[DFT (PBEsol)] Ni6In2SnSb (space group Pmm2), neutral In vacancy (site 1 of 2), 30-atom cell, from the pure elements: E_f = 3.07 eV
[r2SCAN+SOC] Cu1 Rh9 Ti2 (space group P4/mmm, no. 123), V_{Rh}^× center (site 4 of 4), 48-atom cell, from the pure elements (remark: doubtful: it includes the strain energy of another functional's geometry): E_f = 1.98 eV
[MEAM (force field)] Co5 Pd1 (space group P4/mmm, no. 123): lowest ω_opt(Γ) (< 0 if imaginary) = 97.38 1/cm
[optB88-vdW] Ni2SeS3, sheet: electron affinity χ = 4.99 eV
[rSCAN] Be1 Mg1 Te3 Zn1 (space group P3m1, no. 156), V_{Te}^× center (next to 3 Be and 1 Zn), 24-atom cell: calculated width of the largest electronic gap close to EF = 1.485 eV, calculated energy gap between occupied and unoccupied states = 1.485 eV
[vdW-DF-C09] Ag3 Sc2 (space group I4/mmm, no. 139), Cu_{Ag} center (next to 9 Ag and 5 Sc), 1 in 15: D(E) averaged from about 0.4 eV below to about 0.4 eV above EF = 0.709 states/eV per atom
[r2SCAN+D3(BJ)] Rb2NaRuF6 (space group Fm-3m), (110) surface, 6.0 Å film: ionization potential (IP) = 4.24 eV
[r2SCAN+D3(BJ)] pentavanadium octasulfide (space group C2/m, no. 12), Bi_{V} center (site 1 of 3), 1 in 10: M_tot per cell = 16 Bohr magnetons, maximum site-projected spin moment = 2.003 Bohr magnetons
[r2SCAN meta-GGA] Cs2 H2 Pd1 (space group I4/mmm, no. 139), Rb_{Cs} center, 1 in 10: calculated width of the largest electronic gap close to EF = 1.588 eV, calculated energy gap between occupied and unoccupied states = 1.588 eV
[DFT (PBEsol)] NbFeNiGa (space group I-4m2), (100) surface, 7.7 Å film: work function = 4.35 eV
[r2SCAN meta-GGA] In1 Sc1 (space group P4/mmm, no. 123), Sc_{In}^× center, 32-atom cell: D(E) averaged from about 0.4 eV below to about 0.4 eV above EF = 0.868 states/eV per atom
[r2SCAN+rVV10] SnSb2Te4 (space group R-3m), Re substituting for Sn, 1 in 4: energy of substitution = 2.99 eV
[DFT (PBEsol)] Al2 Co1 Y1 (space group Cmcm, no. 63), (001) facet, 10.5 Å film: D(E) averaged from about 0.2 eV below to about 0.2 eV above EF = 0.598 states/eV per atom
[DFT-LDA] K1 O3 Rb1 Sn2 (space group R-3m, no. 166): hole effective mass mh* harmonically averaged over directions = 0.200 mₑ
[r2SCAN meta-GGA] Co3 Ni1 Ti2 (space group R-3m, no. 166), Sc_{Ti} center, 1 in 8: energy of substitution = -2.38 eV
[r2SCAN meta-GGA] Fe3Si (space group Fm-3m): D(E) averaged from about 0.4 eV below to about 0.4 eV above EF = 0.701 states/eV per atom, spin polarisation near the Fermi level = -33.14 %, maximum site-projected spin moment = 2.573 Bohr magnetons; vs expt.: ordered moment = 2.2 μB (DO3, for Fe, Fe [B] site, 8 Fe neighbours)
[r2SCAN meta-GGA] Au2 Ca1 Pd3 (space group R-3m, no. 166): D(E) averaged from about 0.4 eV below to about 0.4 eV above EF = 0.483 states/eV per atom
[HSE06 hybrid DFT] Co1 Fe1 (space group Pm-3m, no. 221), (110) facet, 4.0 Å film (remark: doubtful: it includes the strain energy of another functional's geometry): surface energy = 2.69 J m-2
[HSE06 hybrid DFT] Ge1 N2 Sc3 (space group P6_3/mmc, no. 194), O_{N} center, 1 in 12: D(E) averaged from about 0.4 eV below to about 0.4 eV above EF = 0.181 states/eV per atom
[M08-SO] TeO2 (space group C2/c): calculated width of the largest electronic gap close to EF = 6.591 eV, calculated energy gap between occupied and unoccupied states = 6.591 eV; vs expt.: TeO2 (amorphous): optical gap = 3.79 eV (UV optical absorption)
[EAM (force field)] Ag1 Co3 Ni2 (space group P-6m2, no. 187): bulk elastic modulus = 140 GPa
[optPBE-vdW] Cr3 V1 (space group Cmcm, no. 63), (001) facet, 6.0 Å film: D(E) averaged from about 0.2 eV below to about 0.2 eV above EF = 1.317 states/eV per atom
[OFR2] TaRh6Pt5 (space group Cmmm), neutral Rh vacancy (next to 7 Pt, 4 Rh and 1 Ta), 36-atom cell: D(E) averaged from about 0.4 eV below to about 0.4 eV above EF = 1.162 states/eV per atom
[r2SCAN meta-GGA] ordered FrBr0.4I0.6 (space group C2/m, no. 12), (110) facet, 15.2 Å film: calculated electronic band gap = 3.83 eV
[r2SCAN meta-GGA] Ga2 Ir1 Sc1 (space group P2_1/m, no. 11), (001) facet, 14.4 Å film: work function = 3.44 eV
[SevenNet-l3i5 (machine-learned potential)] Au1 Cu1 Ga2 La1 (space group P4/nmm, no. 129) (remark: without LO-TO splitting): maximum zone-center phonon frequency (no LO-TO splitting) = 206 1/cm
[HISS] Zr3CAs (space group Cmcm): D(E) averaged from about 0.2 eV below to about 0.2 eV above EF = 0.327 states/eV per atom
[PET-OMat-S (machine-learned potential)] NbGeAs (space group P4/nmm), (100) surface, 10.7 Å film: surface energy = 1.44 J m-2
[HSE06 hybrid DFT] Ca1 Mg1 P4 Si2 (space group I-4, no. 82), (100) facet, 12.6 Å film: electron affinity χ = 4.23 eV
[DFT (PBEsol)] Hf1 N1 Ti1 (space group P3m1, no. 156), Ti_{i}^× center, 27-atom cell, from the pure elements: E_f = 3.75 eV
[HSE03] ordered Ga0.2Al0.8P0.4Sb0.6 (space group Cm, no. 8), (010) facet, 6.2 Å film: electron affinity χ = 4.87 eV
[DFT-LDA] Pd1 Ta1 (space group P4/mmm, no. 123), (101) facet, 11.5 Å film: calculated electronic band gap = 0.00 eV